Computed values

SG4 predicts that the (10-11) surface of AuNi2Sn4 (space group R-3m, #166) (10.9 Å thick) has a DOS within ~0.2 eV of EF of 0.381 states/eV per atom. HSE06 hybrid DFT predicts that the (001) surface of In2IrSr (space group Cmcm, #63) (12.1 Å thick) has a DOS within ~0.2 eV of EF of 0.473 states/eV per atom. r2SCAN meta-GGA gives the (010) surface of Ge2PdSr2 (space group C2/m, #12) (6.6 Å thick) a DOS within ~0.2 eV of EF of 0.563 states/eV per atom. GAM gives the (001) surface of CoNi2Sn4 (space group C2/m, #12) (10.0 Å thick) a DOS within ~0.2 eV of EF of 0.569 states/eV per atom. DFT (PBEsol) gives the (101) surface of Mn3Si4 (space group I4/mmm) (8.5 Å film) a DOS within ~0.2 eV of EF of 0.550 states/eV per atom, a spin polarization ratio near the Fermi energy of -3.66 % and a largest atomic spin magnetic moment of 2.793 Bohr magnetons. rVV10 gives the (11-20) surface of InSn (space group P-6m2, #187) (19.4 Å thick) (remark: doubtful) a DOS within ~0.2 eV of EF of 0.604 states/eV per atom. PBEsol+SOC predicts that a (001)-oriented film of AsLa5P4 (slab thickness ca. 11 Å, Miller indices {110} in the underlying cubic lattice, Sc substitution at the outermost La positions) has a DOS within ~0.2 eV of EF of 0.608 states/eV per atom. r2SCAN meta-GGA gives the (100) surface of MgTaRh2 (space group I4/mmm) (6.3 Å film) a DOS within ~0.2 eV of EF of 0.875 states/eV per atom. r2SCAN meta-GGA predicts that kotulskite (palladium monotelluride) has a DOS within ~0.2 eV of EF of 0.502 states/eV per atom and a mean Fermi velocity ⟨vF⟩ of 5.925 10⁵ m/s. HSEsol gives the (110) surface of Ir5W4Zn (space group P4/mmm, #123) (7.8 Å thick) a DOS within ~0.2 eV of EF of 0.581 states/eV per atom. N12 gives Au2BaLaSn2 (space group P-3m1, #164) a DOS within ~0.2 eV of EF of 0.615 states/eV per atom. SOGGA predicts that the (100) surface of GeHfTa (space group I4/mmm, #139) (7.7 Å thick) has a DOS within ~0.2 eV of EF of 0.998 states/eV per atom. SOGGA gives Ti2Nb5Mo (space group I4/mmm) a DOS within ~0.2 eV of EF of 1.581 states/eV per atom. r2SCAN meta-GGA predicts that the (100) surface of BaGePRh2 (space group I4mm, #107) (8.0 Å thick) has a DOS within ~0.2 eV of EF of 0.445 states/eV per atom. vdW-DF-cx gives the (100) surface of Nb2W2Mo3 (space group C2/m) (5.0 Å film) a DOS within ~0.2 eV of EF of 1.267 states/eV per atom. mBEEF predicts that the (110) surface of Ti2MoAu (space group P4/mmm) (11.3 Å film) has a DOS within ~0.2 eV of EF of 0.799 states/eV per atom.